Calculated properties

When the reaction O-H* + RuCp2 → O-Ru(C5H5)* + CpH (RuCp2 = bis(cyclopentadienyl)ruthenium) on OH-terminated amorphous TiO2 (4.1 OH nm⁻²) (1.46 nm² cell) is calculated with r2SCAN+rVV10 (remark: one patch of a glass that a learned potential made), the product-state length of the newly formed Ru–O bond is 2.10 Å. When the reaction O-H* + RuCpEt(CO)2 → O-RuEt(CO)2* + CpH (RuCpEt(CO)2 = dicarbonyl(cyclopentadienyl)(ethyl)ruthenium) on hydroxylated m-ZrO2(-111), bridging OH coverage 4.5 nm⁻² (1.33 nm² cell) is calculated with r2SCAN+rVV10, the product-state length of the newly formed Ru–O bond is 1.88 Å. We ran r2SCAN+rVV10 on the reaction O-H* + RuCp2 → O-Ru(C5H5)* + CpH (RuCp2 = bis(cyclopentadienyl)ruthenium) on OH-terminated amorphous SiO2 (4.1 OH nm⁻²) (1.45 nm² cell) (remark: includes a surface proton's move; one patch of a glass that a learned potential made; the reference surface relaxed to a lower form; the slab has a lower form) and found that its product-state length of the newly formed Ru–O bond is 2.16 Å. We ran r2SCAN+rVV10 on the reaction O-H* + Ru(EtCp)(dmpd) → O-Ru(dmpd)* + EtCpH (Ru(EtCp)(dmpd) = (2,4-dimethylpentadienyl)(ethylcyclopentadienyl)ruthenium) on OH/NH-covered β-Si3N4(0001), with 6.0 OH nm⁻² and 6.0 NH nm⁻² (1.50 nm² cell) (remark: the slab has a lower form) and found that its product-state length of the newly formed Ru–O bond is 1.96 Å.